Compound & Symmetry & Theory & Refractive index in HSE06 & Birefringence in HSE06 \\
\hline
KReP$_{2}$ & P6$_{3}$/mmc, No. 194 & HSE06, on the structure from r²SCAN+rVV10, of the electrons alone, at long wavelengths & 3.421 & 1.313 \\